Computed values

Ga3TeSeS, 2D sheet, in-plane εxx = εyy = +3% by LDA -> IP 5.80 eV
InTe, 2D sheet by PBE0@PBE -> IP 6.15 eV
Ti2Cl3Br3, 2D sheet by PBE+rVV10L (remark: doubtful) -> IP 5.07 eV
Ge4NH4I, 2D sheet by r2SCAN (remark: doubtful) -> IP 4.79 eV
SnZnSe2, 2D sheet by PBEsol+D3(BJ) (remark: doubtful) -> IP 5.45 eV
SnPtSe4, 2D sheet by optB88-vdW -> IP 5.69 eV
HfSe2, 2D sheet by HSE06 -> IP 6.10 eV
SnO, 2D sheet, uniaxial Δa/a0 = +2%, with a the shortest lattice vector by PBE -> IP 5.24 eV
HfPtS4, 2D sheet, in-plane εxx = εyy = +1% by RPBE -> IP 6.24 eV
BiSbTe3, sheet by PBE0@PBE (remark: doubtful) -> IP 5.56 eV
GaTe, 2D sheet, in the GaSe lattice by r2SCAN -> IP 4.66 eV
Sb2SeTe2, sheet by LDA (remark: doubtful) -> IP 5.09 eV
ScSb3Se3Te3, 2D sheet by PBEsol -> IP 5.18 eV
SnS, 2D sheet, in the SnSe lattice by SCAN -> IP 5.05 eV
AgP2BiSe6, 2D sheet by HSE06+D3(BJ) (remark: doubtful) -> IP 6.37 eV
Y2Sb4Te9, 2D sheet by r2SCAN -> IP 5.41 eV